Simulation summary

InGaZnO4 in the amorphous state, In atom (with a share of the trapped electrons; neighbours O at 2.14, 2.19, 2.25, 2.32 and 2.40 Å; nearest metal Zn at 2.73 Å; 2.82 Å from the defect) at interstitial H (charge -1; as a hydroxyl; nearest metals Zn at 2.4 Å, Zn at 2.6 Å, In at 2.8 Å, In at 2.8 Å and In at 2.9 Å); HSE06 ΔSCF on r²SCAN geometries (remark: not checked against measurements; a learned potential made the glass; it may ionize in a larger cell; metals trap two of the electrons, and in HSE06 such forms are almost never as stable as charge +1; without the cell's charged background, about 0.2 eV higher per unit of positive charge); In 3d chemical shift in binding energy, referenced to the average of all In sites in the defect-free film: -1.00 eV